Simulation summary

- IrPt2Ru3Sn3Ti3 (#44): r²SCAN density 12.14 g cm⁻³, average nearest-neighbor distance 2.744 Å, length of lattice vector a 4.153 Å, unit-cell parameter b 12.45 Å, lattice constant c 7.330 Å, mean separation ⟨d⟩ between iridium and its 12 closest neighbors 2.809 Å
- As3PSr6 (#8): GGA-PBEsol density 4.165 g cm⁻³, average nearest-neighbor distance 3.103 Å, length of lattice vector a 16.13 Å, unit-cell parameter b 5.181 Å, lattice constant c 8.972 Å, angle β between the conventional lattice vectors a and c 123.8 °
- Ag8AlGa3 (#8): GGA-PBEsol density 9.327 g cm⁻³, average nearest-neighbor distance 2.809 Å, length of lattice vector a 8.175 Å, unit-cell parameter b 7.897 Å, lattice constant c 6.394 Å, angle β between the conventional lattice vectors a and c 108.5 °
- Ge3S2Se2Sn3Te2 (#8): GGA-PBEsol density 5.932 g cm⁻³, average nearest-neighbor distance 2.707 Å, length of lattice vector a 17.85 Å, unit-cell parameter b 4.084 Å, lattice constant c 8.252 Å, angle β between the conventional lattice vectors a and c 102.0 °
- Fe2Pt3Ni4 (C2/m): r²SCAN density 13.60 g cm⁻³, average nearest-neighbor distance 2.558 Å, length of lattice vector a 11.25 Å, unit-cell parameter b 3.654 Å, lattice constant c 5.854 Å, angle β between the conventional lattice vectors a and c 109.1 °
- AlGaS2Se (#36): HSE06+D3 density 3.750 g cm⁻³, average nearest-neighbor distance 2.291 Å, length of lattice vector a 3.701 Å, unit-cell parameter b 19.28 Å, lattice constant c 5.955 Å, mean separation ⟨d⟩ between gallium and its 6 closest neighbors 2.512 Å
- Ag2BeSe3SiTe (#1): HSE density 5.403 g cm⁻³, average nearest-neighbor distance 2.376 Å, length of lattice vector a 5.930 Å, unit-cell parameter b 6.082 Å, lattice constant c 6.676 Å, mean separation ⟨d⟩ between tellurium and its 4 closest neighbors 2.622 Å
- Mo4Si3W2 (#5): r²SCAN density 8.743 g cm⁻³, average nearest-neighbor distance 2.416 Å, length of lattice vector a 5.820 Å, unit-cell parameter b 10.19 Å, lattice constant c 5.354 Å, angle β between the conventional lattice vectors a and c 90.64 °
- AsC2Mo6P (#38): r²SCAN density 8.871 g cm⁻³, average nearest-neighbor distance 2.183 Å, length of lattice vector a 7.858 Å, unit-cell parameter b 3.159 Å, lattice constant c 10.64 Å, mean separation ⟨d⟩ between arsenic and its 8 closest neighbors 2.645 Å
- Co2CrGe2Mn (#12): r²SCAN density 8.090 g cm⁻³, average nearest-neighbor distance 2.451 Å, mean separation ⟨d⟩ between manganese and its 14 closest neighbors 2.690 Å, mean separation ⟨d⟩ between chromium and its 14 closest neighbors 2.691 Å
- ZrNbPd12Sb2 (I4/mmm): r²SCAN density 11.09 g cm⁻³, average nearest-neighbor distance 2.783 Å, length of lattice vector a 8.028 Å, lattice constant c 7.923 Å, mean separation ⟨d⟩ between zirconium and its 12 closest neighbors 2.817 Å, mean separation ⟨d⟩ between niobium and its 12 closest neighbors 2.785 Å
- TiAl7O12 (P1): r²SCAN density 4.160 g cm⁻³, average nearest-neighbor distance 1.867 Å, length of lattice vector a 4.854 Å, unit-cell parameter b 4.980 Å, lattice constant c 7.083 Å, mean separation ⟨d⟩ between aluminum and its 6 closest neighbors 1.930 Å
- TaSeS (Cm): rVV10 density 7.473 g cm⁻³, average nearest-neighbor distance 2.536 Å, length of lattice vector a 25.08 Å, unit-cell parameter b 3.466 Å, lattice constant c 5.994 Å, angle β between the conventional lattice vectors a and c 95.09 °
- Co8Cr3Fe (#8): GGA-PBEsol density 9.349 g cm⁻³, average nearest-neighbor distance 2.400 Å, length of lattice vector a 4.880 Å, unit-cell parameter b 7.808 Å, lattice constant c 6.486 Å, angle β between the conventional lattice vectors a and c 100.8 °
- InMg2Pd (#123): r²SCAN density 6.062 g cm⁻³, average nearest-neighbor distance 2.943 Å, mean separation ⟨d⟩ between palladium and its 12 closest neighbors 2.969 Å, mean separation ⟨d⟩ between magnesium and its 12 closest neighbors 2.969 Å
- Mg4Se5Te3Zn4 (#1): HSE density 4.368 g cm⁻³, average nearest-neighbor distance 2.538 Å, length of lattice vector a 6.957 Å, unit-cell parameter b 7.308 Å, lattice constant c 8.498 Å, mean separation ⟨d⟩ between tellurium and its 4 closest neighbors 2.708 Å
- InAlGa2P2Sb2 (P1): r²SCAN density 4.758 g cm⁻³, average nearest-neighbor distance 2.471 Å, length of lattice vector a 5.910 Å, unit-cell parameter b 5.923 Å, lattice constant c 7.165 Å, mean separation ⟨d⟩ between gallium and its 4 closest neighbors 2.517 Å
- AgCuIn2S8Sb2 (#44): r²SCAN density 4.803 g cm⁻³, average nearest-neighbor distance 2.458 Å, length of lattice vector a 7.499 Å, unit-cell parameter b 7.609 Å, lattice constant c 10.92 Å, mean separation ⟨d⟩ between silver and its 4 closest neighbors 2.476 Å
- Sc6Co3AsP2 (C2): r²SCAN density 4.825 g cm⁻³, average nearest-neighbor distance 2.517 Å, length of lattice vector a 8.413 Å, unit-cell parameter b 9.797 Å, lattice constant c 5.234 Å, angle β between the conventional lattice vectors a and c 111.4 °
- Ba2CaF18Ti3 (#71): r²SCAN density 2.698 g cm⁻³, average nearest-neighbor distance 1.945 Å, length of lattice vector a 6.092 Å, unit-cell parameter b 8.683 Å, lattice constant c 18.63 Å, mean separation ⟨d⟩ between barium and its 6 closest neighbors 2.561 Å
- Ba2Pd2S3Se (#6): r²SCAN density 5.179 g cm⁻³, average nearest-neighbor distance 2.583 Å, length of lattice vector a 6.372 Å, unit-cell parameter b 5.693 Å, lattice constant c 6.456 Å, angle β between the conventional lattice vectors a and c 114.9 °
- Co3NiPd2Sn8 (#1): r²SCAN density 8.932 g cm⁻³, average nearest-neighbor distance 2.627 Å, length of lattice vector a 6.597 Å, unit-cell parameter b 6.619 Å, lattice constant c 6.624 Å, mean separation ⟨d⟩ between nickel and its 10 closest neighbors 2.685 Å
- Co4MoNb2Ta4W (#38): r²SCAN density 13.18 g cm⁻³, average nearest-neighbor distance 2.539 Å, length of lattice vector a 4.916 Å, unit-cell parameter b 8.639 Å, lattice constant c 8.456 Å, mean separation ⟨d⟩ between molybdenum and its 15 closest neighbors 2.951 Å
- BaNi2O8P2 (#148): r²SCAN density 4.767 g cm⁻³, average nearest-neighbor distance 1.718 Å, length of lattice vector a 4.792 Å, lattice constant c 23.36 Å, mean separation ⟨d⟩ between nickel and its 6 closest neighbors 2.056 Å [measured: a = 4.81, c = 23.22 Å (4.2 K)]